We ran r²SCAN on HSE06 geometries on the complex formed by a B-for-Mg substitution and a Mg vacancy defect in MgO (magnesium monoxide) (Fm-3m) (charge 0, spin 1/2, about Cs symmetry, nucleus: Mg with 6 O at 2.03 to 2.14 Å, 2.14 Å from the atom with the most spin, mean of 2 alike, the higher in isotropic coupling's size of 2 such) (remark: HSE06, which gave the structure, may spread the hole too far) and found that its quadrupole coupling eQVzz/h of ²⁵Mg is 2.25 MHz and its net spin on the atom (in its Voronoi cell) is -0.005 electrons. When the complex formed by a C-for-O substitution and a Mg-for-Ga substitution in monoclinic gallia (charge 0, spin 1/2, on the O site with 3 Ga at a mean 1.91 Å and the Ga site with 6 O at a mean 2.00 Å, about C1 symmetry, nucleus: Mg with 5 O at 1.98 to 2.10 Å, part of the defect, 2.74 Å from the atom with the most spin) is calculated with PBEsol on HSE06 geometries, the quadrupole coupling eQVzz/h of ²⁵Mg is 12.5 MHz and the net spin on the atom (in its Voronoi cell) is 0.032 electrons. We ran r²SCAN on HSE06 geometries on the complex formed by a Li-for-Ga substitution and a Mg-for-Ga substitution in wurtzite gallium mononitride (charge -1, spin 1, about Cs symmetry, nucleus: Mg with 4 N at 2.02 to 2.05 Å, part of the defect, 2.04 Å from the atom with the most spin) and found that its quadrupole coupling eQVzz/h of ²⁵Mg is 5.52 MHz and its net spin on the atom (in its Voronoi cell) is 0.003 electrons. When the complex formed by a Mg-for-Hf substitution and a W-for-Hf substitution in baddeleyite-type hafnium dioxide (charge -2, spin 1, about C1 symmetry, nucleus: Mg with 6 O at 2.03 to 2.25 Å, part of the defect, 3.16 Å from the atom with the most spin) is calculated with PBEsol on HSE06 geometries, the quadrupole coupling eQVzz/h of ²⁵Mg is 3.57 MHz and the net spin on the atom (in its Voronoi cell) is 0.002 electrons.